BaSrPdIn [#160] by r2SCAN+rVV10 => magnetic moment on the palladium atom 0.06 Bohr magnetons, magnetic moment on the indium atom 0.05 Bohr magnetons
BaScCo4P4 [#123] by r2SCAN => magnetic moment on the scandium atom 0.07 Bohr magnetons, magnetic moment on the cobalt atom 0.65 Bohr magnetons
SrBiMnFeO6 [#146] by r2SCAN+U => magnetic moment on the manganese atom 2.77 Bohr magnetons, magnetic moment on the iron atom 3.93 Bohr magnetons
K3La3US8 [#166] by r2SCAN+rVV10 => magnetic moment on the uranium atom 1.89 Bohr magnetons
MnCoNiGa [#216] by r2SCAN => magnetic moment on the manganese atom 3.38 Bohr magnetons, magnetic moment on the cobalt atom 1.32 Bohr magnetons, magnetic moment on the nickel atom 0.57 Bohr magnetons, magnetic moment on the gallium atom -0.07 Bohr magnetons
La2CoPt3As4 [#115] by r2SCAN => magnetic moment on the lanthanum atom -0.05 Bohr magnetons, magnetic moment on the cobalt atom 1.67 Bohr magnetons
Rb2Co(SO4)2·6H2O Tutton's salt by r2SCAN+U => magnetic moment on the cobalt atom 2.64 Bohr magnetons
hcp Y [#194] by r2SCAN => magnetic moment on the yttrium atom 0.41 Bohr magnetons